We ran GGA-PBEsol on Mn<sub>2</sub>Co<sub>3</sub>Tl (Cmmm) and found that its net magnetic moment is 1.4 μB per atom.
We ran PBEsol+DMFT on Ca<sub>2</sub>MnI<sub>6</sub> (P-31m) and found that its theoretical band gap is 4.0 eV.
We ran LDA on ZnZrNi<sub>2</sub> (P4/mmm) and found that its volume is 13 Å³ per atom.
We ran r2SCAN+D4 on Ga<sub>4</sub>AlP<sub>5</sub> (Imm2) and found that its hole mass (harmonic mean over directions) is 0.253 m_e.
We ran PBEsol+DMFT on CsKPdCl<sub>4</sub> (Pmmm) and found that its largest lasting moment of a d shell in the paramagnet is 0.024 μB and its largest instantaneous moment of a d shell is 0.807 μB.
We ran GGA-PBEsol on Ge<sub>2</sub>Si (Imm2) and found that its lattice constant a is 3.950 Å, its lattice constant b is 11.84 Å, its lattice constant c is 5.577 Å, its density is 4.415 g/cm³, its mean distance to the nearest neighbour is 2.405 Å and its shortest distance from Ge to its first shell of neighbours is 2.397 Å.
When ScAgAl (Amm2) is calculated with HSE (remark: doubtful: the cell's symmetry or starting geometry may have kept it from a lower structure), the formation energy is -0.4 eV per atom.
When Sr<sub>2</sub>ZrTiO<sub>6</sub> (C2/m) (+0.8% (001) biaxial strain) is calculated with r²SCAN, the volume is 13 Å³ per atom.